DFT results

Crystal; Space group; Case; Functional; ΔEf [eV per atom]
HfFe2Si2 (hafnium iron silicide); I4/mmm; no spin; r2SCAN meta-GGA; -0.4
tungsten dinitride (WN2); P6_422; -; r2SCAN meta-GGA; -0.3
PtHfO4; Cmmm; -; r2SCAN meta-GGA; -2.2
hafnium silicon telluride (HfSiTe); P4/nmm; -; r2SCAN meta-GGA; -0.8
1T-platinum diselenide; P-3m1; -; r²SCAN+rVV10; -0.4
Mg2S3Se5Sn3; P2_13; -; r²SCAN+rVV10; -0.8
SrMgCdP2 (strontium magnesium cadmium phosphide); C2/m; -; DFT (PBEsol); -0.8
ZrAlSi; Cmcm; -; r2SCAN meta-GGA; -0.4
Y4ThN5 (yttrium thorium nitride); R-3m; -; r2SCAN meta-GGA; -1.9
intermetallic Ir15Ga16; Cmmm; -; r2SCAN meta-GGA; -0.5
BGe2Ir5; I4/mcm; -; r2SCAN meta-GGA; 0.1
CsTl3F4 (cesium thallium fluoride); P4/nmm; -; r²SCAN+rVV10; -2.1
BaLaH3O; P4/nmm; -; r²SCAN+rVV10; -1.5
NaMn4Ge2 (sodium manganese germanide); P4/nmm; -; r2SCAN meta-GGA; -0.2
TaPd3H (tantalum palladium hydride); I4mm; -; r2SCAN meta-GGA; -0.2
cubic perovskite NbO3Sr; -; -; r2SCAN meta-GGA; -3.1
Y3InSe6 (yttrium indium selenide); Pnnm; -; r2SCAN meta-GGA; -1.8
AlAs2Ca2LiSe; P2/m; -; r2SCAN meta-GGA; -1.4
Ti6O7N3; Cm; -; r2SCAN meta-GGA; -2.8
chalcopyrite BCuSe2; -; -; HSE06 hybrid DFT; -0.2
pentavanadium octasulfide (V5S8); P2/m; no spin; r2SCAN meta-GGA; -1.0
O4SiV2; Pmma; -; r2SCAN meta-GGA; -2.6
NaPd6Ag; P63/mmc; -; r2SCAN meta-GGA; 0.0
intermetallic CaRe9Ru50; P-62m; -; DFT (PBEsol); 0.0